DFT results

Fe5Al4 (I4/mmm); r2SCAN meta-GGA; states at the Fermi level: 0.49 per eV per atom
NaPd$_{3}$Si$_{2}$ (Imm2); r2SCAN meta-GGA; states at the Fermi level: 0.20 per eV per atom